Calculated properties

crystal; system; functional; remark; E_ads − E_ads(clean surface), positive if weaker [eV]
CH3CH2I on EtCp-precovered Ru(0001) (1.9 EtCp/nm²); 1.59 nm² surface supercell; r²SCAN+rVV10//rev-vdW-DF2; "the same calculation in rev-vdW-DF2 missed its lab check on clean surfaces; the clean surface's cell may differ in width"; 0.26
Mo(cyclo[C(CHCH3)CHCHCHCHCH])(PhEt) adsorbed on Mo(110) precovered with 4.6 CN per nm²; 1.75 nm² cell, PhEt: ethylbenzene; r²SCAN+rVV10//rev-vdW-DF2; "the same calculation in rev-vdW-DF2 missed its lab check on clean surfaces; it binds differently on the clean surface"; 3.60